DFT results

r2SCAN+rVV10 gives a magnesium dopant on a lead site in galena (PbS) (space group Fm-3m) a net atomic charge of Mg from Bader analysis, defect charge state 0 of 1.70 e.
r2SCAN predicts that interstitial Mg in zinc-blende ZnS (space group F-43m) has a net atomic charge of Mg from Bader analysis, defect charge state +2 of 1.68 e.